Task: estimate the PBEsol ΔSCF on r2SCAN+rVV10 geometries result for a Si atom (bonded to 2 H and N, and to 2 O of the surface) of intact adsorbed SiH3(NEt2) on hydroxylated (-111) surface of monoclinic HfO2 with 2.3 terminal and 2.3 bridging OH groups per nm² (adsorbed at a surface density of 0.76 × 10¹⁴ per cm²) (remark: not checked against measurements).
Answer: core-level Si 2p3/2 binding-energy shift (relative to Si bonded to 3 H and N in gaseous SiH3(NEt2)) -0.43 eV